r2SCAN gives amorphous silicon aluminum boron oxynitride (Al/(Si+Al+B) = 0.37, B/(Si+Al+B) = 0.12, N/(N+O) = 0.2) (remark: a learned potential made the glass) a static relative permittivity ε_r of 6.250.

r2SCAN gives a-Si0.59Zn0.22Al0.19O1.685 (remark: a learned potential made the glass) a static relative permittivity ε_r of 5.741.

r2SCAN gives a-Nb0.29Ta0.26Ti0.14Te0.31O2.275 (remark: a learned potential made the glass) a static relative permittivity ε_r of 19.997.

r2SCAN gives a-In0.11Se0.89 (remark: a learned potential made the glass) a static relative permittivity ε_r of 11.267.

r2SCAN predicts that a-Al0.36B0.29Ba0.18Y0.17O1.41 (remark: a learned potential made the glass) has a static relative permittivity ε_r of 9.934.

r2SCAN gives a-Hf0.81Al0.19O1.91 (remark: a learned potential made the glass) a static relative permittivity ε_r of 17.709.

r2SCAN gives a-As0.49Sb0.16Se0.13S0.22 (remark: a learned potential made the glass) a static relative permittivity ε_r of 18.629.

r2SCAN predicts that a-Si0.27Sb0.1Se0.63 (remark: a learned potential made the glass) has a static relative permittivity ε_r of 7.992.